vdW-DF2 gives A15 trivanadium silicide (-1.5% strain applied along the [111] axis) a density of states within about 0.2 eV of the Fermi energy of 1.606 states/eV per atom, a strain energy per atom of 1.202 meV/atom and a uniaxial tensile stress (negative in compression) of -2.142 GPa.

r2SCAN gives WV₄ (R-3m) (under 3 GPa pressure) a volume of 14 Å3/atom.

PBEsol+SOC predicts that VZr₄C₄ (I4/m) has a density of states within about 0.2 eV of the Fermi energy of 0.478 states/eV per atom, a max. atomic spin moment ms of 0.620 μ_B and a maximum on-site orbital magnetic moment (absolute value) of 0.010 μ_B.

r2SCAN gives AlIn₂As₂Sb (P-3m1) ((0001)-plane biaxial strain: -1.5%) a density of states within about 0.2 eV of the Fermi energy of 0.397 states/eV per atom, a strain energy per atom of 3.717 meV/atom and an avg. in-plane stress (+ = tension) of -1.764 GPa.

PBEsol gives SnGePb6 (Pmm2) a density of states within about 0.2 eV of the Fermi energy of 0.274 states/eV per atom.

PET-OMAD-S (machine-learned potential) predicts that Al₂HgTe₄ (P-42m) has a ΔHf of -0.3 eV atom⁻¹.

GLLB-SC gives BiLi₂TlCl₆ (R-3) (under 2 GPa pressure) a me* of 0.84 m_e.

r2SCAN gives zinc tantalate (P4₂/mnm) (remark: doubtful: two programs disagree under PBEsol) a k at 193 nm of 1.391.

PBEsol gives HfBaSb₂O₈ (C2/m) ((001)-plane biaxial strain: -1.5%) a me* of 0.45 m_e.

MACE-MPA-0 (machine-learned potential) gives Al₂RuIr₂MnZr₂ (P-4m2) a lowest zone-centre optic mode frequency (negative when imaginary) of 97.43 cm-1.

PBEsol predicts that Cr2B (I4/mcm) has a 589 nm reflectivity of 60.12 %, a 589 nm refractive index of 3.696, a 193 nm refractive index of 1.272 and a k at 193 nm of 2.391.

r2SCAN gives HfZrN2 (C2/m) a length of lattice vector a of 14.02 angstrom, a unit-cell edge length b of 3.212 angstrom, a cell length c of 6.450 angstrom, a ρ_calc of 10.48 g/cm^3, an avg. NN distance rNN of 2.242 angstrom and a β (conventional cell) of 103.1 deg.

SevenNet-0 (machine-learned potential) predicts that AlZn₅Ag₂ (I4/mmm) (I4mm before relaxation) has a structural energy difference relative to the I4/mmm form of 0.00 meV/atom.

r2SCAN predicts that Ag₂S₃ (Immm) has a volume of 19 Å3/atom.

LDA predicts that rock-salt cobalt monoxide (Fm-3m) (+1.6% equibiaxial strain in (110), other strain components zero) (remark: not the ground state) has a net spin moment of 1.3 μB per atom.

LAK predicts that HfScN (P-6m2) has a density of states within about 0.2 eV of the Fermi energy of 0.356 states/eV per atom.